Calculated properties

DFT (PBEsol) gives the band of the O-H stretch of weakly hydrogen-bonded OH bonded to Si (the lower in wavenumber of 2 such; one mode per cell) at the reacting site before the step In-O-H* + HfCl4 → In-O-HfCl3* + HCl (earlier: InMe3 binds at O-H and loses Me as CH4, then H2O replaces the grafted group's Me with OH, releasing CH4 (twice)) on SiO<sub>2</sub>(101) (α-cristobalite, 4.9 single silanols/nm²) (A<sub>cell</sub> = 1.6 nm²) (remark: not checked against measurements; rough, from few k-points) an absolute IR intensity A per cell (E ∥ surface, both directions summed) of 530 km/mol.